First-principles data

[TASK] normal Ge–Ge bond carrying 2 additional F atoms close to the interface of GeO2 on Ge(001), 1.1 Å into the Ge from interface 1 (remark: one site in one model; one charge is only metastable; includes a wider rearrangement of the stack; the same calculation in HSE06 missed its lab check): transition level above valence band of Ge (+2/+1) = -0.17 eV, transition level above valence band of Ge (+2/0) = -0.79 eV, transition level above valence band of Ge (+1/0) = -1.41 eV
[r2SCAN] Ge dangling bond with two Ge back bonds and one O back bond near the Ge(001)/Al2O3 interface after Cl addition, 0.2 Å into the Ge from interface 2, the lower (001) face of Ge against Al2O3 (remark: one site in one model; one charge is only metastable; a lower structure may be missing; the same calculation in HSE06 missed its lab check): transition level above valence band of Ge (0/-1) = 0.59 eV, transition level above valence band of Ge (0/-2) = 0.52 eV, transition level above valence band of Ge (-1/-2) = 0.45 eV
[HSE06] germanium vacancy close to the Ge(001)/HfO2 interface, 3.2 Å into the Ge from interface 1, the upper (001) face of Ge against HfO2, at a site bonded to 4 Ge (remark: one site in one model; one charge is only metastable; includes a wider rearrangement of the stack; an unsure charge correction; this method missed its lab check): transition level above valence band of Ge (+4/+3) = -0.15 eV, transition level below conduction band of Ge (+4/+3) = 0.82 eV, transition level above valence band of amorphous HfO2 (+4/+3) = 1.70 eV, transition level below conduction band of amorphous HfO2 (+4/+3) = 3.86 eV, transition level above valence band of Ge (+3/+2) = -0.02 eV, transition level below conduction band of Ge (+3/+2) = 0.68 eV